{"compound": "Ag-segregated Ru(0001)/TaN(0001) coincidence interface, with TaN in the WC prototype and Ta-terminated", "system": "one impurity atom per 1.01 nm², near-coincidence match of 16:13 surface cells, in-plane rotation 13.9°, misfit accommodated by straining TaN 2.2% and 2.2%", "method": "r2SCAN", "remark": "this method missed its lab check; an idealized interface, with no sites tried inside the TaN; the host has moments that may be an artifact; the conductor would break within itself first", "Rice-Wang change in the work of separation per solute atom (negative if embrittling) (solute on the TaN fracture surface) [eV]": -1.80, "change in the work of separation per area (solute on the TaN fracture surface) [J/m²]": -0.28}